DFT results

r2SCAN predicts that tetragonal NiPdS2 in P-4m2 has an electric field gradient Vzz at Ni of -11.2 ×10²¹ V/m², an EFG asymmetry parameter η at the Ni site of 0.02, an absolute value of eQV_zz/h at the nickel nucleus of 43.9 MHz and a highest nuclear quadrupole resonance frequency of nickel of 21.9 MHz. r2SCAN+U+rVV10 gives Tl4CrI6 in Cccm an electric field gradient Vzz at Cr of -5.43 ×10²¹ V/m², an EFG asymmetry parameter η at the Cr site of 0.22, an absolute value of eQV_zz/h at the chromium nucleus of 19.7 MHz and a highest nuclear quadrupole resonance frequency of chromium of 9.92 MHz.